Calculated properties

rev-vdW-DF2//r2SCAN+rVV10 predicts that the etch step F2(g) → F (on 1 Ge) + F (on 1 O) (F2 breaking its F-F bond) on bare rutile GeO$_2$(110) slab (computational cell spanning 1.07 nm² in the surface plane) (remark: not checked against measurements; sensitive to the slab's thickness) has a reactant adsorption energy (negative if bound) of -0.19 eV and an energy of reaction (infinitely separated reactants to product) of -2.24 eV.
PBEsol on r2SCAN geometries gives one impact of a neutral 5 eV Cl atom on adsorbate-free Ru(0001) (normal incidence, impact parameter 0.77 Å to a topmost Ru and 1.30 Å to a second Ru 2.0 Å below the top, T = 0 K) (remark: not checked against measurements; one trajectory, not a mean) a post-impact energy change, relaxed slab holding the Cl plus departed species at rest, referenced to the pristine slab plus free projectile of -4.18 eV.
DD-PBE0 on HSE06 geometries predicts that S on O's site next to a vacancy of O in α-quartz SiO2 [P3221] (charge +1, spin 1/2, about C1 symmetry, nucleus: O with 2 Si at 1.61 to 1.62 Å, 3.19 Å from the atom with the most spin) (remark: this charge is never the stable one) has an isotropic hyperfine interaction with the oxygen-17 nucleus of -12.9 MHz, a ¹⁷O dipolar hyperfine coupling T (A∥ = a$_{iso}$ + 2T) of -1.75 MHz, a ¹⁷O quadrupolar coupling constant C$_Q$ of -5.53 MHz and a net spin within the atom's Voronoi cell of 0.025 electrons.
HISS gives indium on the phosphorus site (In$_{\mathrm{P}}$) in zinc-blende indium monophosphide [F$\bar{4}$3m] (spin magnetic moments of 2 and 1 μB in charge states 0 and -1, respectively) (remark: such values missed their lab check) an emission bandwidth at 0 K for electron capture by a center of charge 0 of 0.17 eV and a 0 K emission peak width (FWHM) for capture of a VBM hole by the -1 charge state of 0.16 eV.
harmonic transition-state theory on r2SCAN+rVV10//rev-vdW-DF2 gives the reaction SiH2I2* → SiH2I* + I* on Si-terminated TaSi2(10-12) precovered with 6.5 I per nm² (1.53 nm² cell) (remark: the same calculation in rev-vdW-DF2 missed its lab check on clean surfaces' barriers; the surface itself rearranges; the layer rearranges into a higher form than its reference, and a lower one may exist; the barrier may be far too high, as the path may not begin at the reactant's lowest pose; the search may have missed a lower arrangement of the layer) a log10 of the reverse reaction rate per site in s⁻¹ at unit coverages and 300 °C of 3.9.
r2SCAN meta-GGA predicts that interstitial H near the orthorhombic HfO$_2$(100)/amorphous SiO$_2$ interface (interface 2, 6.1 Å deep in orthorhombic HfO$_2$, binds 1 O when in charge state +1 and 2 Hf when in charge state -1) (remark: one site in one model; its depth differs with its charge; the same calculation in HSE06 missed its lab check) has an ε(+1/-1) above the valence band of orthorhombic-phase HfO$_2$ of 3.16 eV.
optB88-vdW//rev-vdW-DF2 predicts that Si(CH3)2(OC(CH3)(CHC(CH3)(O))) adsorbed on Cu(111) (remark: the same calculation in rev-vdW-DF2 missed its lab check) has a formation energy relative to CH$_4$(g), H$_2$O(g), SiH$_4$(g) and H$_2$(g) of 4.17 eV.
r2SCAN-D4/SMD//B3LYP-D4 predicts that the aqueous cleavage of the Si-N bond of Si(CH3)3-NHSiH3 (a cluster model of SiCN) by F⁻ with NH4⁺ (3 further explicit waters, etchant at 1 mol/L, its parts already together, associative path) (remark: this method missed its lab check) has a complexation free energy at 25 °C (reactant complex minus separated reactants) of 23.0 kJ/mol, a first transition-state free energy referenced to the reactants at infinite separation (silicon–fluorine bond formation, 25 °C) of 74.5 kJ/mol, a free energy of the adduct intermediate relative to the isolated reactants at 25 °C of 50.2 kJ/mol and a product-complex free energy at 25 °C, referenced to the free reactants of 3.1 kJ/mol.